Simulation summary

Bis(cyclopentadienyl)cobalt adsorbed on clean TiN(100) surface (1.16 nm² cell) was studied in optB88-vdW//r2SCAN+rVV10 (remark: not checked against measurements), where its energy change on adsorption of the intact molecule (negative if bound) equals -0.93 eV.
(cyclopentadienyl)tris(dimethylamido)hafnium adsorbed on a-HfO2 (F coverage: 6.7 nm⁻²) (1.19 nm² cell) was studied in HSE06-D3(BJ)//r2SCAN+rVV10 (remark: not checked against measurements; one patch of a glass that a learned potential made; the slab has a lower form), where its energy change on adsorption of the intact molecule (negative if bound) equals -2.43 eV.
Bis(tert-butylimido)bis(dimethylamido)molybdenum adsorbed on a full inhibitor layer of butanethiol (bound by BuSH → C4H9S* + ½ H2; 6.1 per nm²) on bare W(110) (1.48 nm² cell) was studied in optB88-vdW//r2SCAN+rVV10 (remark: not checked against measurements), where its energy change on adsorption of the intact molecule (negative if bound) equals -0.82 eV.